F-Si(100) surface (2×1, 1 F on each dimer atom), etch step (*Si)2SnF2 + HF(g) → (*Si)SnF3 + *SiH (HF breaking the Sn-Si back bond; once the site has reacted with 1 F2; Sn in place of the reacting Si atom), lateral cell size: 1.18 nm² by rev-vdW-DF2//r²SCAN+rVV10 (remark: r2SCAN+rVV10 missed its lab check on barriers) → reaction barrier measured from the adsorbed initial state 1.52 eV, TS energy relative to isolated reactants 1.15 eV, reverse activation barrier 1.26 eV
a-SiO2 with 4.1 F atoms/nm², etch step (*O)SiF3 + H2O(g) → *OH + SiF3(OH)(g) (H2O breaking the last Si-O back bond; once the site has reacted with 1 HF), scission of the 1.61 Å bond at the Si with starting bonds Si-F 1.56, 1.57, 1.57 Å and Si-O 1.61 Å, in-plane cell area 1.45 nm² by RPBE//r²SCAN+rVV10 (remark: r2SCAN+rVV10 missed its lab check on barriers; one patch of a glass that a learned potential made; one site of one small amorphous model; the surface is metastable, as it has a lower form) → reaction barrier measured from the adsorbed initial state 1.02 eV, TS energy relative to isolated reactants 1.07 eV, backward barrier from the surface-bound products 1.36 eV, overall reaction barrier, taken as the greatest climb from any state to a later one on the energy profile including desorption 1.07 eV
(100)-(2×1) Si0.5Ge0.5 with one H on each dimer atom, etch step (*Ge)(*Si)SiF2 + HF(g) + H2O(g) → (*Si)SiF3 + *GeH + H2O(g) (HF breaking the Si-Ge back bond, with H2O as the proton's relay; once the site has reacted with 1 HF), site where one silicon atom initially binds F, F, Si and Ge at 1.60, 1.60, 2.35 and 2.38 Å respectively, in-plane cell area 1.22 nm² by ωB97M-V//r²SCAN+rVV10 (remark: r2SCAN+rVV10 missed its lab check on barriers; a lower path may exist; one random arrangement of the alloy) → reaction barrier with respect to the adsorbed reactant 1.31 eV, transition state energy with respect to the separated reactants 0.53 eV, backward barrier from the adsorbed product state 1.71 eV
β-Si3N4(0001) with 6.0 NH2 and 6.0 NH per nm², reaction Hf-N-H* + AlCl3 → Hf-N-AlCl2* + HCl (next cycle's ligand exchange; following N-H* + HfCl4 → N-HfCl3* + HCl and then N-HfCl3* + NH3 → N-HfCl2(NH2)* + HCl and then N-HfCl2(NH2)* + NH3 → N-HfCl(NH2)2* + HCl and then N-HfCl(NH2)2* + NH3 → N-Hf(NH2)3* + HCl; the grafted Hf is bonded to one N and two NH2 of the surface), 1.50 nm² cell by HSE06-D3(BJ)//r²SCAN+rVV10 (remark: r2SCAN+rVV10 missed its lab check on barriers; the saddle may be that of another motion) → activation energy with respect to the adsorbed reactant 1.27 eV, ETS relative to separated reactants -2.08 eV, ΔE‡_rev (referenced to an intermediate) 0.53 eV, energetic span of the reaction path, desorption included (largest rise from any state to a later one) 1.73 eV